Calculated properties

The (110) surface of eta-AuSn4 in Ccce (11.5 Å film) was studied in DFT-PBEsol (remark: doubtful), where its average DOS within approximately ±0.2 eV of the Fermi level equals 0.458 states/eV per atom.
Within rev-vdW-DF2, the TiIrO₄ (100) surface in Cmmm, orthorhombic (12.7 Å thin film) is found to have an average DOS within approximately ±0.2 eV of the Fermi level of 0.459 states/eV per atom.
Within optB88-vdW, the Nb₂WCrN₂ (110) surface in P4mm, tetragonal (6.5 Å thin film) (remark: doubtful) is found to have an average DOS within approximately ±0.2 eV of the Fermi level of 0.593 states/eV per atom.
The (11-20) surface of HfZr in P-6m2 (11.1 Å film) was studied in DFT-PBEsol, where its average DOS within approximately ±0.2 eV of the Fermi level equals 1.002 states/eV per atom.
Within DFT (LDA), zirconium nitride in P6₃/mmc, hexagonal is found to have an average DOS within approximately ±0.2 eV of the Fermi level of 0.369 states/eV per atom.
Within DFT-PBE, the ordered NiGe₀.₅Si₀.₅ (010) surface in P2₁/m, monoclinic (5.0 Å thin film) is found to have an average DOS within approximately ±0.2 eV of the Fermi level of 0.507 states/eV per atom.
Within DFT-PBE, a (100) film of MnFeB2 (about 7 Å thick (on the ordered crystal's own axes), with Os for the outermost Fe) is found to have an average DOS within approximately ±0.2 eV of the Fermi level of 0.427 states/eV per atom, a spin polarization ratio near the Fermi energy of -50.88 % and a largest local magnetic moment (spin contribution) of 3.148 μB.
Ta2MoCo in Fm-3m was studied in DFT-PBEsol, where its average DOS within approximately ±0.2 eV of the Fermi level equals 0.726 states/eV per atom, its mean carrier speed at the Fermi energy equals 3.351 10⁵ m/s, its spin polarization ratio near the Fermi energy equals 43.50 % and its largest local magnetic moment (spin contribution) equals 0.919 μB.
CuO in P42/mmc was studied in SCAN, where its average DOS within approximately ±0.2 eV of the Fermi level equals 0.544 states/eV per atom and its mean carrier speed at the Fermi energy equals 3.016 10⁵ m/s.
the CaCo₂As₂ (100) surface in I4/mmm, tetragonal (6.0 Å thin film) was studied in WC, where its average DOS within approximately ±0.2 eV of the Fermi level equals 0.826 states/eV per atom and its largest local magnetic moment (spin contribution) equals 0.001 μB.
the CeAgSb₂ (100) surface in P4/nmm, tetragonal (4.4 Å thin film) was studied in DFT-r2SCAN, where its average DOS within approximately ±0.2 eV of the Fermi level equals 0.366 states/eV per atom and its largest local magnetic moment (spin contribution) equals 0.994 μB.
Within PBE+SOC, a (0001)-oriented film of zirconium (approximately 8 Å thick) is found to have an average DOS within approximately ±0.2 eV of the Fermi level of 1.367 states/eV per atom.
The (11-20) surface of Sn2GePb in P3m1 (6.7 Å film) was studied in DFT-PBEsol, where its average DOS within approximately ±0.2 eV of the Fermi level equals 0.550 states/eV per atom.
the α-Sr₂CrO₄ (001) surface in I4/mmm, tetragonal (6.4 Å thin film) was studied in DFT-r2SCAN, where its average DOS within approximately ±0.2 eV of the Fermi level equals 0.490 states/eV per atom, its spin polarization ratio near the Fermi energy equals 100 % and its largest local magnetic moment (spin contribution) equals 1.988 μB.
TiSi in Cmmm was studied in PBE+rVV10L, where its average DOS within approximately ±0.2 eV of the Fermi level equals 0.567 states/eV per atom.
Within DFT-PBEsol, the niobium monohydride (001) surface in I4/mmm, tetragonal (5.9 Å thin film) is found to have an average DOS within approximately ±0.2 eV of the Fermi level of 0.993 states/eV per atom.
Within DFT-PBEsol, the (100) surface of CoPdGe2 in P21 (14.3 Å film) is found to have an average DOS within approximately ±0.2 eV of the Fermi level of 0.490 states/eV per atom.
Within DFT (LDA), the Ta₂TiC₃ (110) surface in I4/mmm, tetragonal (8.8 Å thin film) is found to have an average DOS within approximately ±0.2 eV of the Fermi level of 0.241 states/eV per atom.
the Co₂ZrSi₂ (100) surface in I4/mmm, tetragonal (7.4 Å thin film) was studied in DFT-PBEsol, where its average DOS within approximately ±0.2 eV of the Fermi level equals 1.024 states/eV per atom.
the LaAg₂ (110) surface in Imma, orthorhombic (10.0 Å thin film) was studied in DFT-PBE, where its average DOS within approximately ±0.2 eV of the Fermi level equals 0.876 states/eV per atom.
The (010) surface of Ta2WCN2 in Amm2 (4.4 Å film) was studied in DFT-r2SCAN, where its average DOS within approximately ±0.2 eV of the Fermi level equals 0.793 states/eV per atom.
Within DFT-PBEsol, the TaNb₂CN₂ (010) surface in Imm2, orthorhombic (8.8 Å thin film) is found to have an average DOS within approximately ±0.2 eV of the Fermi level of 0.431 states/eV per atom.
A sheet of HfPtS2Te2 in Pm (1 layer) was studied in DFT (LDA), where its average DOS within approximately ±0.2 eV of the Fermi level equals 0.324 states/eV per atom.
the delta′-niobium nitride (101̄0) surface in P6₃/mmc, hexagonal (12.9 Å thin film) was studied in r²SCAN+rVV10, where its average DOS within approximately ±0.2 eV of the Fermi level equals 0.371 states/eV per atom.